Hf1 S2 Se6 Sn3, nanosheet, -0.75% biaxial strain in its plane; PBEsol (remark: doubtful: the gap is so narrow that the bands may be inverted); electron band mass 0.39 mₑ